First-principles data

PBE predicts that Mg_Al in Al3V2As3 (space group R32, No. 155) (8.33% Mg doping) has an electronic density of states near the Fermi level (within about 0.4 eV) of 0.568 states/eV per atom, a spin polarisation near the Fermi level of -4.08 %, a net μ_spin per cell of 10.88 μ_B and a largest local spin magnetic moment μ_spin of 1.425 μ_B.
PBEsol predicts that Zr3TaC4 (space group Pm-3m, No. 221) has an electronic density of states near the Fermi level (within about 0.4 eV) of 0.239 states/eV per atom.
PBE gives TiCr3Al2C2 (space group P3m1, No. 156) an electronic density of states near the Fermi level (within about 0.4 eV) of 0.682 states/eV per atom.
PBE gives Cu_Ni (site 1 of 2) in CoNi3Si8 (space group Cmmm, No. 65) (site fraction 1/6) an electronic density of states near the Fermi level (within about 0.4 eV) of 0.270 states/eV per atom.
PBEsol gives SnGe3 (space group Cc) an electronic density of states near the Fermi level (within about 0.4 eV) of 0.235 states/eV per atom and a ΔH_mix from the Ia-3 end members Sn and Ge of 11.18 meV/atom.
LDA predicts that Ni3Cu3Sb2 (space group P-4m2, No. 115) has an electronic density of states near the Fermi level (within about 0.4 eV) of 0.534 states/eV per atom.
r2SCAN gives neutral V_C in Ti2HfCN2 (space group P-3m1, No. 164) (24-atom host supercell) an electronic density of states near the Fermi level (within about 0.4 eV) of 0.334 states/eV per atom.
r2SCAN predicts that Pt_Ir in A15 Mo3Ir (25% Pt doping) has an electronic density of states near the Fermi level (within about 0.4 eV) of 1.042 states/eV per atom.
LDA gives a neutral Zr vacancy in beta-ZrSi (space group Cmcm) (24-atom cell) an electronic density of states near the Fermi level (within about 0.4 eV) of 0.427 states/eV per atom.
GFN1-xTB (tight binding) gives Cl_S (next to 3 Nb) in NbWS4 (space group P-6m2, No. 187) (site fraction 1/16) an electronic density of states near the Fermi level (within about 0.4 eV) of 0.420 states/eV per atom.
AM05 gives BaHfGe2Cl (space group Cc, No. 9) an electronic density of states near the Fermi level (within about 0.4 eV) of 0.388 states/eV per atom.
revPBE predicts that Ta_Zr (site 1 of 2) in HfZr2TiN4 (space group R3m, No. 160) (12.5% Ta doping) has an electronic density of states near the Fermi level (within about 0.4 eV) of 0.349 states/eV per atom.